formula; case; functional; remark; result
a-Si3N4 surface bearing 4.3 NH2 groups and 4.3 NH groups per nm²; reaction N-H* + Ru(C6H6)(chd) → N-Ru(C6H6)(chd·H)* (Ru(C6H6)(chd) = (benzene)(1,3-cyclohexadiene)ruthenium), lateral cell area 1.16 nm², under 10 Pa of gas; transition-state theory on ωB97M-V//r²SCAN+rVV10; "r2SCAN+rVV10 missed its lab check on sticking probabilities; a lower path may exist; its edge-sharing tetrahedra may be unusually reactive; one patch of a glass that a learned potential made; other bonds change too; the product can fall back, so it assumes a further step that takes 1 s; the slab has a lower form"; "log10 of the net rate per site in s⁻¹ at 150 °C, ignoring competing reactions -16.9; log10 of the net rate per site in s⁻¹ at 250 °C, ignoring competing reactions -16.6; log10 of the net rate per site in s⁻¹ at 350 °C, ignoring competing reactions -16.4; log10 of the net rate per site in s⁻¹ at 450 °C, ignoring competing reactions -16.2"
methyl-terminated amorphous SiO2 with residual OH (2.8 Si-CH3 and 1.4 OH per nm²), a model of SiOCH; reaction O-H* + SnCl4 → O-SnCl3* + HCl, lateral cell area 1.45 nm², under 10 Pa of gas; transition-state theory on optB88-vdW//r²SCAN+rVV10; "r2SCAN+rVV10 missed its lab check on sticking probabilities; one patch of a glass that a learned potential made; the slab may have a lower form"; "log10 of the net rate per site in s⁻¹ at 150 °C, ignoring competing reactions -1.1; log10 of the net rate per site in s⁻¹ at 250 °C, ignoring competing reactions -1.0; log10 of the net rate per site in s⁻¹ at 350 °C, ignoring competing reactions -0.9; log10 of the net rate per site in s⁻¹ at 450 °C, ignoring competing reactions -0.8"
amorphous HfO2 surface with an OH density of 6.7 nm⁻²; "reaction [C4H10O3P]H* + MoCl5 → [C4H10O3P]MoCl4* + HCl at a full inhibitor layer of butylphosphonic acid (bound by BuPO3H2 + OH* → PC4H10O3* + H2O; 3.3 per nm²), lateral cell area 1.19 nm², under 10 Pa of gas"; transition-state theory on optB88-vdW//r²SCAN+rVV10; "not checked against measurements; an unconfirmed saddle; one patch of a glass that a learned potential made; the separated products may be too high; with estimated vibrations"; "log10 of the net rate per site in s⁻¹ at 250 °C, ignoring competing reactions -1.9; log10 of the net rate per site in s⁻¹ at 400 °C, ignoring competing reactions -1.4; log10 of the net rate per site in s⁻¹ at 550 °C, ignoring competing reactions -1.2"
clean Ru(0001) surface; "reaction MoCl5 → MoCl4* + Cl* at a full inhibitor layer of (dimethylamino)trimethylsilane (bound by SiMe3(NMe2) → SiC5H14N* + ½ H2; 1.9 per nm²), lateral cell area 1.57 nm², under 10 Pa of gas"; transition-state theory on optB88-vdW//r²SCAN+rVV10; "not checked against measurements; the inhibitors move aside, over an unknown barrier; the product can fall back, so it assumes a further step that takes 1 s; with estimated vibrations"; "log10 of the net rate per site in s⁻¹ at 250 °C, ignoring competing reactions 2.2; log10 of the net rate per site in s⁻¹ at 400 °C, ignoring competing reactions 1.9; log10 of the net rate per site in s⁻¹ at 550 °C, ignoring competing reactions 1.6"
amorphous Al2O3 surface with an OH density of 7.2 nm⁻²; reaction OH* + pyrrole → NC4H4* + H2O, lateral cell area 1.11 nm², under 10 Pa of gas; transition-state theory on rev-vdW-DF2//r²SCAN+rVV10; "this method missed its lab check on sticking probabilities; includes a surface proton's move; one patch of a glass that a learned potential made; other bonds change too; the slab has a lower form"; "log10 of the net rate per site in s⁻¹ at 150 °C, ignoring competing reactions -8.9; log10 of the net rate per site in s⁻¹ at 250 °C, ignoring competing reactions -6.6; log10 of the net rate per site in s⁻¹ at 350 °C, ignoring competing reactions -5.0; log10 of the net rate per site in s⁻¹ at 450 °C, ignoring competing reactions -3.9"
clean W(110) surface; "reaction [C9H15N2]* + Hf(NMe2)4 → NMe2* + [C9H15N2]Hf(NMe2)3* (Hf(NMe2)4 = tetrakis(dimethylamido)hafnium) at a full inhibitor layer of 1,3-diisopropylimidazol-2-ylidene (bound by IiPr → C9H15N2* + ½ H2; 1.3 per nm²), lateral cell area 1.48 nm², under 10 Pa of gas"; transition-state theory on r²SCAN+rVV10; "not checked against measurements; from a constrained structure, not a true saddle; the final products' energy is unknown; with estimated vibrations"; "log10 of the net rate per site in s⁻¹ at 150 °C, ignoring competing reactions -29.4; log10 of the net rate per site in s⁻¹ at 250 °C, ignoring competing reactions -25.1; log10 of the net rate per site in s⁻¹ at 350 °C, ignoring competing reactions -22.1"